Computed values

crystal & space group & case & theory & result \\
\hline
Sn₂Rh & I4/mcm, #140 & As-on-Sn substitution, doped with 6.25% arsenic & r2SCAN & lattice parameter along the a axis 6.393 Å; lattice parameter c 5.728 Å; mean dopant-site bond length (CN = 15) 3.207 Å; change in average atomic volume -0.988 % \\
Sr3Rh2Cu & R-3c & neutral Cu vacancy, 24-atom cell, from the pure elements & PBEsol & defect formation enthalpy ΔHf 0.61 eV \\
CrBaS₂ & P4/nmm, #129 & - & HISS & calculated maximum gap around the Fermi energy 2.740 eV; calculated ε(lowest unoccupied) − ε(highest occupied) 2.740 eV; highest spin moment of any atom 3.533 μ_B \\
CdI2-type HfTe₂ & - & two-dimensional structure, 2-layer slab & r2SCAN+D3(BJ) & energy of cleavage 0.36 J m-2 \\
BiCa & P4/mmm, #123 & - & LDA & average DOS within approximately ±0.2 eV of the Fermi level 0.413 states/eV per atom; average Fermi velocity 9.904 10⁵ m/s \\
ZrVNi & Amm2 & neutral Ni vacancy (next to 2 Ni, 4 V and 6 Zr), 36-atom cell, from the pure elements & PET-OMat-S (machine-learned potential) & defect formation enthalpy ΔHf 2.81 eV \\
Ba₆S₅Te & C2/m, #12 & - & HSE06 & calculated maximum gap around the Fermi energy 2.802 eV; calculated ε(lowest unoccupied) − ε(highest occupied) 2.802 eV \\
Sn₄SeTe₃ & P2/c, #13 & As-on-Se substitution, site fraction 1/4 & PBEsol & calculated ε(lowest unoccupied) − ε(highest occupied) 0.000 eV \\
Pd₃VTi₄ & P4/mmm, #123 & - & PBEsol & C33 193.3 GPa; C44 86.74 GPa; Voigt-Reuss-Hill Poisson ratio ν_VRH 0.374; polycrystalline P-wave velocity 5.418 km s⁻¹; vt (polycrystal) 2.433 km s⁻¹; Debye characteristic temperature from elastic data 331.5 K \\
LuSF & R3̄m, #166 & (112̄0) facet, 7.8 Å thin film & MS-PBEl & conduction band minimum below the vacuum level 2.57 eV \\
BiSb₅Se₉ & P31m, #157 & - & PET-MAD-S 1.6+D3(BJ) (machine-learned potential) & Hill-averaged shear modulus GH 15.90 GPa; isotropic Young's modulus in the Voigt–Reuss–Hill (VRH) scheme 41.31 GPa; highest Γ-point phonon frequency of the simulation cell 207.8 cm^-1; mixing enthalpy with respect to P3̄m1 Bi₂Se₃ and P3̄m1 Sb₂Se₃ -1.556 meV atom⁻¹; Voigt-Reuss-Hill Poisson ratio ν_VRH 0.299 \\
Ba3CaMg2 & P4/mmm & - & r2SCAN & average DOS within approximately ±0.2 eV of the Fermi level 1.062 states/eV per atom \\